TiMn2O6 (10-10) surface (P-31m), film thickness 8.3 Å by r2SCAN (remark: not the ground state) → electron affinity 5.5 eV
TeSe2 (R-3m), sheet, 1 layer by rev-vdW-DF2 → electron affinity 5.3 eV
CuAsSe2 (1 0 0) surface (Pna21), film thickness 7.6 Å by PBEsol → electron affinity 4.5 eV
YAlCO (11-20) surface (R-3m), film thickness 3.4 Å by r2SCAN → electron affinity 2.0 eV